Calculated properties

- GeSi2N4 in Pm, point defect C_N (site 5 of 8), 1 in 16: DFT (PBE) net spin moment of the cell 1 μB, largest spin moment on one atom 0.398 μB
- ordered InP0.5Sb0.5 in P3m1, neutral point defect Sb_In (next to 1 P and 3 Sb), 36-atom cell: DFT (r2SCAN) (remark: doubtful) net spin moment of the cell 0.248 μB, largest spin moment on one atom 0.059 μB
- CaMnF4 in I4/mcm, point defect Ba_Ca, 1 in 4: revPBE net spin moment of the cell 20 μB, largest spin moment on one atom 4.669 μB
- w-indium mononitride, point defect C_N, 1 in 18: DFT (PBE) (remark: doubtful) net spin moment of the cell 0.344 μB, largest spin moment on one atom 0.060 μB
- Sc2ZnSnO6 in R3, N substituting for O (site 2 of 2), 16.7% N: DFT (PBEsol) net spin moment of the cell 1 μB
- HfZrGe2O8 in I-4m2, point defect Al_Ge (site 1 of 2), 1 in 6: DFT (PBEsol) net spin moment of the cell 0.971 μB, largest spin moment on one atom 0.094 μB
- 2H-WSe2 in P63/mmc, Cl substituting for Se, under +4.5% of biaxial strain in the (0001) plane, 1 in 16: DFT (PBE) (remark: doubtful) net spin moment of the cell 0.000 μB, largest spin moment on one atom 0.000 μB
- HfSn3S8 in R-3m, Sb substituting for S (next to 3 Sn), 1 in 32: optB88-vdW net spin moment of the cell 1 μB, largest spin moment on one atom 0.303 μB
- In2GaN3 in P3m1, neutral In vacancy (site 3 of 4), 36-atom cell: rSCAN (remark: doubtful) net spin moment of the cell 3 μB
- boron subphosphide in R-3m, point defect S_P, 1 in 4: DFT (PBE) net spin moment of the cell 0.988 μB, largest spin moment on one atom 0.313 μB
- ordered W0.5Mo0.5Se2 in P-6m2, point defect Fe_Mo, 1 in 4: PBE+D3(BJ) net spin moment of the cell 2 μB, largest spin moment on one atom 1.926 μB
- InGa5N6 in Cm, point defect C_N (site 1 of 6), 1 in 18: DFT (PBE) net spin moment of the cell 1 μB, largest spin moment on one atom 0.252 μB
- Cu2InGaO4 in P-6m2, point defect N_O (site 4 of 4), 1 in 24: DFT (r2SCAN) net spin moment of the cell 1 μB, largest spin moment on one atom 0.180 μB
- WMoS4, Ga substituting for W in a sheet, 25% Ga: TPSS (remark: doubtful: the moment doesn't fit the electron count, so bands are partly filled on this k-mesh) net spin moment of the cell 0.556 μB, largest spin moment on one atom 0.117 μB
- Mo4Se5S3 in Cm, Sb substituting for Mo (site 2 of 4), 1 in 8: r²SCAN+rVV10 net spin moment of the cell 1 μB, largest spin moment on one atom 0.275 μB
- layered hexagonal aluminium nitride, point defect Mg_Al, 1 in 16: DFT (r2SCAN) (remark: doubtful) net spin moment of the cell 0.003 μB, largest spin moment on one atom 0.000 μB
- MgZn3O4 in Amm2, Cu substituting for Zn (site 1 of 2), 1 in 12: DFT (PBE) net spin moment of the cell 1 μB, largest spin moment on one atom 0.571 μB
- WSiO4 in I-4m2, point defect Sb_W, 1 in 4: DFT-LDA net spin moment of the cell 1 μB, largest spin moment on one atom 0.666 μB
- WMoO6 in P4/nmm, N substituting for O (next to 1 Mo), 1 in 24: DFT (r2SCAN) (remark: doubtful: the moment doesn't fit the electron count, so bands are partly filled on this k-mesh) net spin moment of the cell 0.778 μB, largest spin moment on one atom 0.268 μB
- SnGe2N4 in Imma, C substituting for N (next to 3 Ge and 1 Sn), 6.25% C: DFT (PBEsol) net spin moment of the cell 1 μB, largest spin moment on one atom 0.244 μB
- antimony sulfide bromide in Pnma, point defect P_S, 1 in 8: PBE+D3(BJ) (remark: doubtful: the moment doesn't fit the electron count, so bands are partly filled on this k-mesh) net spin moment of the cell 0.860 μB, largest spin moment on one atom 0.128 μB
- tungsten sulfide selenide in P3m1, point defect Bi_Se (site 3 of 3), 16.7% Bi: hybrid DFT (HSE06) (remark: doubtful) net spin moment of the cell 0.375 μB, largest spin moment on one atom 0.388 μB
- Al3AsP2 in P3m1, point defect Te_P (site 1 of 2), 1 in 18: DFT (r2SCAN) (remark: doubtful) net spin moment of the cell 0.244 μB, largest spin moment on one atom 0.004 μB
- NaLiSiH6 in F-43m, neutral point defect V_H, 36-atom cell: DFT-LDA (remark: doubtful: the moment doesn't fit the electron count, so bands are partly filled on this k-mesh) net spin moment of the cell 0.726 μB, largest spin moment on one atom 0.024 μB